Task: estimate the DFT-r2SCAN result for Ta2Pd in P4/nmm.
Answer: density of states within about 0.2 eV of the Fermi level 0.784 states/eV per atom

Task: estimate the DFT-PBEsol result for the (110) surface of CaHfNi₂ intermetallic in P4/mmm, #123 (4.5 Å slab).
Answer: density of states within about 0.2 eV of the Fermi level 0.757 states/eV per atom

Task: estimate the DFT-HSE06 result for the (001) surface of FeCo4Ni4 in I4/mmm (6.9 Å film).
Answer: density of states within about 0.2 eV of the Fermi level 0.189 states/eV per atom, spin polarisation near the Fermi level 22.36 % and largest spin moment on one atom 3.368 μB

Task: estimate the DFT-HSE06 result for the (101̄0) surface of Fe₃Sn intermetallic in P6₃/mmc, #194 (4.6 Å slab).
Answer: density of states within about 0.2 eV of the Fermi level 0.323 states/eV per atom, spin polarisation near the Fermi level -24.59 % and largest spin moment on one atom 3.031 μB